r2SCAN gives Hf2TaFe3 (space group #123) a largest spin moment within a sphere of 1.37 μB. r2SCAN gives MoFeNi6 (space group P4/mmm) a field gradient Vzz (Mo) of 2.62 ×10²¹ V/m², a field gradient's asymmetry (Mo) of 0.00, a quadrupole coupling size (Mo) of 1.39 MHz, a highest NQR line (Mo) of 0.418 MHz, a field gradient Vzz (Fe) of -0.45 ×10²¹ V/m² and a field gradient's asymmetry (Fe) of 0.00. r2SCAN gives Zr6In2H (space group #225) a reflectance (450 nm) of 47 %, a reflectance (550 nm) of 54 %, a reflectance (633 nm) of 53 % and a reflectance (650 nm) of 53 %. r2SCAN+rVV10 predicts that Ba2TiTe4 (space group #11) has an electrons per atom (filled shells, Te 5p) of 4.9 and a band centre from the valence band top (filled shells, Te 5p) of -1.68 eV. r2SCAN predicts that CaLa2Sn (space group #123) has a mean Bader basin volume (Ca) of 16.8 Å³, a mean Bader basin volume (La) of 32.0 Å³ and a mean Bader basin volume (Sn) of 47.6 Å³. HSE06 gives CsNiScBr6 (space group P312) a sizes of the largest moments within atomic spheres (Ni) of 1.66 μB. r2SCAN gives AgAu8Zn6 (space group #148) a plasma frequency of 5.36 eV, a rms Fermi velocity of 8.26 ×10⁵ m/s, a resistivity times mean free path of 15.5 ×10⁻¹⁶ Ω m², a lowest plasma frequency of 5.04 eV, a highest plasma frequency of 5.94 eV and a resistivity times mean free path along best axis of 13.4 ×10⁻¹⁶ Ω m². r2SCAN gives Ni4FeS4 (space group #121) a permittivity at 633 nm (ε1) of -6.3 and a permittivity at 633 nm (ε2) of 16. r2SCAN+rVV10 gives PtTeS (space group #12) an electrons per atom (filled shells, S 3p) of 4.5 and a band centre from the Fermi level (filled shells, S 3p) of -4.11 eV. r2SCAN predicts that AgIO4 (silver metaperiodate) (space group #88) has a shear modulus of 14.8 GPa, a Young's modulus of 40.6 GPa, a Poisson ratio of 0.37, a density of 5.82 g/cm³, a hydrostatic bulk modulus of 52.0 GPa and a universal anisotropy index of 0.13. When it is measured, the density is 5.57 g/cm³. r2SCAN gives Y13Co2 (space group #2) a shear modulus of 23.1 GPa, a Young's modulus of 57.8 GPa, a Poisson ratio of 0.25, a density of 4.61 g/cm³, a hydrostatic bulk modulus of 38.8 GPa and a universal anisotropy index of 0.36. r2SCAN predicts that Ba4SrGaAl5 (space group P-6m2) has a magnetic moment of 0.0 μB/atom.